First-principles data

orthorhombic La₄ZnMgO₈ (Cmmm) was studied in PBE+D3(BJ) (remark: doubtful: it includes the strain energy of another functional's geometry), where its energy of formation equals -2.9 eV/atom.
rhombohedral GeBi₂Te₄ (R3m) was studied in rSCAN (remark: doubtful: it includes the strain energy of another functional's geometry), where its energy of formation equals -0.2 eV/atom. When GeBi2Te4 (R-3m) is measured, the formation enthalpy is -114 kJ/mol.
Within PET-OMat-S (machine-learned potential), monoclinic ordered Si₁.₅Ge₁.₅N₄ (Pm) is found to have an energy of formation of -0.6 eV/atom.
Within PBEsol, rhombohedral Li₂SbAsO₆ (R3) is found to have an energy of formation of -1.7 eV/atom.
hexagonal Pt₂Cu₃La (P6/mmm) was studied in PBE (remark: doubtful: it includes the strain energy of another functional's geometry), where its energy of formation equals -0.5 eV/atom.
Ba2YScSe5 (Cmc21) was studied in PBEsol, where its energy of formation equals -1.9 eV/atom.
Within PET-MAD-S 1.6 (machine-learned potential), Tl3NSe2S (Cm) (remark: doubtful: it relaxed to a cell whose proportions differ from the given one's by over 8%) is found to have an energy of formation of 0.0 eV/atom.
Within PBEsol, tetragonal Rb₃CsBr₂I₂ (I4mm) is found to have an energy of formation of -1.7 eV/atom.
InGaP2 (Cm) was studied in PBE (remark: doubtful: it includes the strain energy of another functional's geometry), where its energy of formation equals -0.2 eV/atom.
KScHfSnO6 (Pm) was studied in PW91, where its energy of formation equals -2.6 eV/atom.
Within MACE-MPA-0+D3(BJ) (machine-learned potential), trigonal MgBaNa₂PNO₈ (P3) is found to have an energy of formation of -2.1 eV/atom.
orthorhombic NiCo₅P₃ (Amm2) was studied in PET-OMat-S (machine-learned potential), where its energy of formation equals -0.5 eV/atom.